At the r2SCAN+rVV10 level, normal Al-O bond near the interface of a-ZrO2 on a-Al2O3 (1.0 Å into the amorphous Al2O3 from interface 1, total charge 0, reaction: Al-O + H2 → Al-H + H-O) (remark: one path at one site in one model; not checked against measurements) shows an energy barrier from the initial state to the transition state of 0.33 eV, a reverse reaction barrier of 0.27 eV and a reaction energy (negative = exothermic) of 0.06 eV.

According to ωB97M-V//ωB97X-D3(BJ), dissociative electron capture by InH to give In + H⁻ in the gas phase (remark: not checked against measurements) has a thermochemical threshold at 0 K of 1.72 eV.

At the HSE06 on r2SCAN geometries level, an O atom (bonded to 3 In and 1 Ga; 2.76 Å from the defect) at interstitial H (charge -1; as H on metal; nearest metals Zn at 1.7 Å, In at 2.0 Å, Ga at 2.4 Å, Zn at 3.0 Å and Ga at 3.1 Å) in a-InGaZnO4 (cooling rate 3 K/ps) (remark: such values missed their lab check; a learned potential made the glass; usually not the lowest form at this charge) shows a ¹⁷O quadrupolar coupling constant C_Q of -2.45 MHz.

At the CCSD(T)//ωB97X-D3(BJ) level, the electron-induced heterolytic cleavage AsCl2Br → AsCl2⁺ + Br⁻ in the gas phase (remark: not checked against measurements) shows a thermochemical threshold at 0 K of 7.88 eV.

At the HSE06 level, the N_O substitutional defect in the TiN(001)/m-HfO2(010)/TiN(001) heterostructure with 3.7 O/nm² in excess (in monoclinic HfO2, 10.0 Å from the outermost electrode layer at interface 1, site with 3 Hf nearest neighbours, areal density 9.4×10¹³ cm⁻²) (remark: one site in one model; not checked against measurements) shows an E_f(EF,electrode) relative to molecular N2 and molecular O2 of 3.97 eV.

According to r2SCAN+rVV10, an N atom (bonded to 2 C and Si, and to Hf of the surface) of intact adsorbed SiMe2(NMe2)2 on amorphous HfO2 with 6.7 OH groups/nm² (at a coverage of 0.84/nm²) (remark: one small patch, and a learned potential made the glass) has a length of the N–C bond of 1.48 angstrom, a length of the N–Si bond of 1.81 angstrom, a d(N–Hf_surf) of 2.66 angstrom and a height h above the top non-H atom of the adsorbate-free slab of -1.0 angstrom.

At the r2SCAN level, an additional yttrium atom in the amorphous Al2O3 matrix (charge state q = +3, arithmetic mean over cells) (remark: a learned potential made the glass) shows a q_Bader(Y) at the migration saddle of 2.22 e, a transition-state total magnetic moment for migration of 0 μB, a distance between Y and the closest neighboring atom in the activated state of migration of 2.14 angstrom and a strain energy of the glass at the transition state of migration of 8.22 eV.

According to r2SCAN + one-dimensional multiphonon theory with HSE06 coupling, the point defect N_i in wurtzite GaN (P63mc) (spin-polarized, total moment 1 μB at charge state +2 and 2 μB at charge state +1) (remark: one charge would lose its carrier to a band; such values missed their lab check badly, and real capture can be far faster) has a σp (direct multiphonon, 300 K, q = +1) of 1.7e-22 cm².

According to r2SCAN, one impact of a neutral 50 eV Ar atom on dimerized Si(100) (2×1) with a single Cl chemisorbed on every dimer atom (incident along the normal, on a line that passes 0.51 Å from Cl 1.9 Å above the top and 0.27 Å from Si at the top, slab at 0 K) (remark: not checked against measurements; one trajectory, not a mean) has an energy of the relaxed post-impact slab and all outgoing species at rest, relative to the initial slab plus the isolated projectile of 6.50 eV.

At the r2SCAN level, the Si_2O≡Si• center near the interface in model 2 of HfO2/SiO2 on Si(001) (0.5 Å into the Si from interface 1, the upper (001) face of Si against SiO2, total charge +1, reaction: Si-H + H on an anion → bare Si + H2) (remark: one path at one site in one model; the same calculation in HSE06 missed its lab check) shows a reverse reaction barrier of 0.73 eV.

According to r2SCAN, an O atom (bonded to 3 In and 1 Zn; 3.73 Å from the defect) at an O vacancy (charge +2; the missing O was bonded to 1 In and 3 Zn; nearest metals Zn at 2.2 Å, Zn at 2.6 Å, In at 2.7 Å, Zn at 2.7 Å and Zn at 3.3 Å) in In-Ga-Zn oxide (amorphous, 3:1:1 metal atomic ratio) (remark: not checked against measurements; a learned potential made the glass; without the cell's charged background, about 0.2 eV higher per unit of positive charge; with the core hole its sign may differ) has an initial-state O 1s binding energy relative to the average for oxygen in the defect-free film of -0.05 eV and a defect-induced initial-state shift in the O 1s binding energy of the same atom of -0.02 eV.

According to r2SCAN on PBEsol geometries, H atoms randomly occupying interstitial sites in orthorhombic NiSi (Pnma) (6.2 defects per 100 lattice sites) has a DOS at EF of 0.28 states/(eV atom).